Computed values

Sn substituting for As (site 6 of 6) in In2Ga2PAs3 [Pm] (1 in 12) was studied in LDA (remark: doubtful: it includes the strain energy of another functional's geometry), where its substitution energy E_sub equals 1.27 eV.

A neutral Bi monovacancy in LiBaBi [P4/nmm] (cell size N_atoms = 24) was studied in GAM (remark: doubtful: the moment doesn't fit the electron count, so bands are partly filled on this k-mesh), where its total spin moment ms of the cell equals 0.778 μB and its maximum spin magnetic moment on a single atom equals 0.030 μB.